{"formula": "Rb3FeO3 (rubidium iron oxide)", "sg": "C2/m", "case": "at 300 K", "xc": "r²SCAN+U", "cubic force at classical thermal amplitudes (% of harmonic)": 22, "percent of heat-carrying phonon scattering due to four-phonon processes": 16, "percentage of κ_lat carried by phonon coherences": 28}
{"formula": "BaSnOTe", "sg": "Pnma", "case": "at 600 K", "xc": "r²SCAN+rVV10", "cubic force at classical thermal amplitudes (% of harmonic)": 29, "percent of heat-carrying phonon scattering due to four-phonon processes": 21, "percentage of κ_lat carried by phonon coherences": 33}
{"formula": "Ba2Bi2O2Te3", "sg": "C2/m", "case": "at 600 K", "xc": "r²SCAN+rVV10", "cubic force at classical thermal amplitudes (% of harmonic)": 29, "percent of heat-carrying phonon scattering due to four-phonon processes": 21, "percentage of κ_lat carried by phonon coherences": 18}
{"formula": "lithium triniobate (LiNb3O8)", "sg": "P2_1/c", "case": "at 300 K", "xc": "r2SCAN meta-GGA", "cubic force at classical thermal amplitudes (% of harmonic)": 15, "percent of heat-carrying phonon scattering due to four-phonon processes": 6, "percentage of κ_lat carried by phonon coherences": 25}